Computed values

Within evGW@r²SCAN, C₆H₂B₂Cl₂Se₄ (P1̄, No. 2) (P = 2 GPa) is found to have a theoretical smallest valence-to-conduction band gap at the same k-point of 5.006 eV.
C₁₉H₁₄F₆N₂ (P1̄, No. 2) (P = 0.5 GPa) was studied in DD-RSH-CAM, where its theoretical smallest valence-to-conduction band gap at the same k-point equals 4.539 eV.
Within LAK, La₂PbTiO₆ (R3, No. 146) is found to have a theoretical smallest valence-to-conduction band gap at the same k-point of 2.997 eV.
Within r²SCAN+D3(BJ), C₂₈H₁₄O₆ (P2₁/c, No. 14) (P = 2 GPa) is found to have a theoretical smallest valence-to-conduction band gap at the same k-point of 0.551 eV.
Within DD-RSH-CAM, LiSb₃O₄Br₂ (Amm2, No. 38) ((100) biaxial strain, ε = -2%) is found to have a theoretical smallest valence-to-conduction band gap at the same k-point of 3.946 eV.
PbZn3SSe3 (P3m1) (on the lattice of PbCd3SSe3) was studied in LDA, where its theoretical smallest valence-to-conduction band gap at the same k-point equals 0.827 eV.
Within TASK, mercury(II) selenide (HgSe) (I4̄3m, No. 217) (remark: doubtful: the gap is so narrow that the bands may be crossed or inverted) is found to have a theoretical smallest valence-to-conduction band gap at the same k-point of 0.220 eV. Experimentally, HgSe (F-43m) has a band gap of 0.0 eV (zero-gap material).
SiC2N4 (Pn-3m) (+2% biaxial strain in the (001) plane) was studied in HSE06, where its theoretical smallest valence-to-conduction band gap at the same k-point equals 5.598 eV, its elastic strain energy equals -0.139 meV/atom and its ⟨σ_∥⟩ (tension positive) equals -0.085 GPa.
Within HSE06, KSbTe2 (R3m) (on the lattice of RbSbTe2) is found to have a theoretical smallest valence-to-conduction band gap at the same k-point of 1.648 eV.
AlGaS2Se (Cmc21) (-1.6% biaxial strain in the (010) plane) was studied in GLLB-SC, where its theoretical smallest valence-to-conduction band gap at the same k-point equals 4.152 eV.
Within rev-vdW-DF2, zirconium disulphide (ZrS₂) (P6₃mc, No. 186) is found to have a theoretical smallest valence-to-conduction band gap at the same k-point of 1.478 eV.
Within SCAN, ZnHgS2 (P3m1) (at 2 GPa) is found to have a theoretical smallest valence-to-conduction band gap at the same k-point of 0.777 eV.
Lu2S3 (R-3m) (+1% biaxial strain in the (0001) plane) was studied in vdW-DF-C09, where its theoretical smallest valence-to-conduction band gap at the same k-point equals 2.544 eV.
Within DD-RSH-CAM, AlPSnS (P3m1, No. 156) is found to have a theoretical smallest valence-to-conduction band gap at the same k-point of 1.871 eV.
Within r²SCANh, Hf₄SnS₅Se₅ (P3m1, No. 156) is found to have a theoretical smallest valence-to-conduction band gap at the same k-point of 2.033 eV.
Sc₂CuGaO₅ (P3m1, No. 156) was studied in HSE06, where its theoretical smallest valence-to-conduction band gap at the same k-point equals 0.363 eV.